We ran r2SCAN+U on monoclinic Nb1 Ni2 O5 (#13) and found that its formation energy is -1.9 eV/atom.

We ran HSE06 on monoclinic O8 Pb2 Tc3 (#10) and found that its formation energy is -1.3 eV/atom.